Calculated properties

| crystal | symmetry | case | functional | remark | result |
|---|---|---|---|---|---|
| MgO₅Zr₂ (0 0 1) | C2/c | - | r2SCAN | may be polar | surface formation energy 1.94 J/m² |
| AcSCl | Pbca | - | r²SCAN+rVV10 | - | volumetric mass density 5.34 g/cm³; E_compound − E_competing phases 23 meV atom⁻¹; cohesive energy (E_coh) 5.46 eV per atom |
| Pt₈Te (0001) | P3̄m1 | slab: large | the study of adsorption in BEEF-vdW (on RPBE's structures) | - | BEEF-vdW error estimate for E_ads(H) 0.09 eV; BEEF-vdW uncertainty in the adsorption energy of OOH 0.44 eV; σ_BEEF-vdW(ΔE_ads(H) − ΔE_ads(OOH)) 0.37 eV |
| TaBO4 | I41/amd | - | DD-RSH-CAM with spin-orbit coupling | - | theoretical band gap 6.30 eV |
| B₃ClN₄SSr₃ | Cmc2₁ | - | HSE06 | - | theoretical band gap 0.00 eV |
| F₂O₄SSn | P2₁/c | - | HSE06 | - | theoretical band gap 5.97 eV |
| Cu₃SbTe₄ | I4̄2m | - | r²SCAN+rVV10 | - | shear modulus of elasticity 21 GPa; elastic modulus 56 GPa |
| AlGaNi₃Zn | P4mm | - | r2SCAN | - | net spin moment 0.00 Bohr magnetons per atom |
| Sr4La2Fe2Ga2O13 | Cmmm | - | r²SCAN+U | - | largest local moment 3.75 μB; volume magnetization μ0M 0.00 T; E(lowest non-FM order) − E(FM) -12.9 meV per magnetic atom |
| CaMgNi₄ | F4̄3m | - | r2SCAN | - | volumetric mass density 5.93 g/cm³; E_compound − E_competing phases 7 meV atom⁻¹; cohesive energy (E_coh) 3.87 eV per atom; N(EF) 0.71 per eV per atom |
| IrRe₃ | P6₃/mmc | - | r2SCAN | - | volumetric mass density 21.51 g/cm³; E_compound − E_competing phases -62 meV atom⁻¹; cohesive energy (E_coh) 7.55 eV per atom; N(EF) 0.77 per eV per atom |
| CaAg2ZrO4 | P2/c | - | r2SCAN | - | shear modulus of elasticity 31 GPa; elastic modulus 84 GPa |
| BiMoO₇V | P2₁ | - | r²SCAN+rVV10 | - | formation energy per atom -2.05 eV per atom |
| IrLiO₆Sr₂ | Cmc2₁ | - | r2SCAN | - | formation energy per atom -1.99 eV per atom |
| Ga₁₆O₂₉V₂ (0001) | P321 | - | r²SCAN+rVV10 | - | ionization energy (IE) calculated with a semilocal XC functional 9.41 eV; electron affinity Eea calculated with a semilocal XC functional 5.97 eV |
| BCl₁₂LiZr₆ | R3̄ | V_Cl⁰ | r²SCAN+rVV10 | - | vacancy-induced change in total magnetic moment 1 μB |